First-principles data

Task: estimate the rev-vdW-DF2 result for Na3AsS4(001) in #114 (slab thickness = 10.8 Å).
Answer: calculated smallest direct gap 1.716 eV

Q: What does WC give for substitutional silicon on the arsenic site in Pt5CdAs in #123 (1/4 substitution) (remark: doubtful: it includes the strain energy of another functional's geometry)?
A: The substitution energy is -1.51 eV.

Q: What does PBE give for InVO3 in R32?
A: The lattice constant a is 5.364 Å and the lattice constant c is 14.07 Å.

Task: estimate the PBE result for Sr2ZnBi2 in #72.
Answer: density of states within about 0.4 eV of the Fermi level 0.128 states/eV per atom